Simulation summary

crystal  space group  case  method  remark  log₁₀ K_pair at 100 °C (dilute-limit equilibrium ratio of pair concentration to the product of isolated-solute concentrations, all per host atom)  log₁₀ K_pair at 400 °C (dilute-limit equilibrium ratio of pair concentration to the product of isolated-solute concentrations, all per host atom)
cubic Mo  Im3̄m  pair of substitutional silicon (replacing molybdenum) and interstitial oxygen atoms, supercell, N_sites = 108  RPBE on rescaled r2SCAN geometries  not checked against measurements; the interaction reaches far, so further shells and periodic images may matter; only an order of magnitude, with no vibrational entropy  11.0  6.2